Crystal  Symmetry  Case  Method  Cell volume per atom [Å3/atom]
InZnCo2Ir2Hf2  P-4m2  -  PBEsol  15.0
TaNb3As4Se4  C2  -  MACE-MPA-0 (machine-learned potential)  18.9
BiTl2O5  C2/c  -0.75% [100] uniaxial strain  MACE-MPA-0 (machine-learned potential)  15.7
Bi2LaO4Cl  P4/mmm  ε_biax = +0.5% in the (001) plane  PBEsol  17.5